Task: estimate the hybrid DFT (HSE06) result for Br on As's site in zinc-blende InAs (F-43m) (charge +2).
Answer: d(Br–In) for the 4 closest In atoms 2.98 Å and force constant k of the Br–In stretch (4 nearest In atoms) 0.2 eV/Å²